DFT results

## GdSc₃₀NbTe₁₆S₃₂ (space group P1)
r2SCAN+rVV10 results
remark: the magnetic order is undecided
highest magnetic moment on any atom: 6.93 Bohr magnetons
saturation magnetisation μ_0M_s: 0.03 T
energetic preference for ferromagnetism over the lowest-lying alternative ordering: -6 meV per magnetic atom